tetragonal IrCoAl2 (P4/mmm, no. 123), +1% equibiaxial strain in (001) by WC → total magnetic moment per atom 0.06 Bohr magnetons per atom
tetragonal Cs2CrClBr5 (I4mm, no. 107), -2.4% equibiaxial strain in (001) by r²SCAN+SOC → total magnetic moment per atom 0.24 Bohr magnetons per atom
orthorhombic ZnNi5 (Cmmm, no. 65) by optPBE-vdW → total magnetic moment per atom 0.30 Bohr magnetons per atom
cubic CaCoZn3 (Pm-3m, no. 221), in the BaCoZn3 lattice by r2SCAN → total magnetic moment per atom 0.00 Bohr magnetons per atom
trigonal RuNi6Ag3 (P3m1, no. 156) by PBEsol → total magnetic moment per atom 0.24 Bohr magnetons per atom
TaNbCo4 (P63mc) by HSE06 → total magnetic moment per atom 1.53 Bohr magnetons per atom
GdH3 (P63/mmc), -2% biaxial strain in the (0001) plane by PBEsol+SOC → total magnetic moment per atom 1.74 Bohr magnetons per atom
tetragonal YCrNi6 (P4/mmm, no. 123) by LDA → total magnetic moment per atom 0.17 Bohr magnetons per atom
CoNb (Pm-3m) by LDA → total magnetic moment per atom 0.70 Bohr magnetons per atom
monoclinic Mn2GeCl6 (C2/m, no. 12), magnetic configuration: parallel by CAM-B3LYP → total magnetic moment per atom 1.11 Bohr magnetons per atom
orthorhombic RuRhCo6 (Pmm2, no. 25), +1% equibiaxial strain in (001) by PBEsol → total magnetic moment per atom 1.12 Bohr magnetons per atom
cubic CoNi5O8 (F-43m, no. 216), +2% equibiaxial strain in (111) by HSE06 (remark: doubtful: the run may have ended in a false, metastable or unconverged electronic or spin state) → total magnetic moment per atom 0.36 Bohr magnetons per atom
orthorhombic Ba4TiRuO8 (Cmmm, no. 65), in the Sr4TiRuO8 lattice by HSE06 → total magnetic moment per atom 0.14 Bohr magnetons per atom
hexagonal manganese ditelluride (P63mc, no. 186), in the TiTe2 lattice by rev-vdW-DF2 → total magnetic moment per atom 0.91 Bohr magnetons per atom
C5H13Cl3N2Mn (P21) by r²SCAN+D3(BJ) → total magnetic moment per atom 0.21 Bohr magnetons per atom
B2 MnNi (Pm-3m, no. 221) by LDA → total magnetic moment per atom 2.13 Bohr magnetons per atom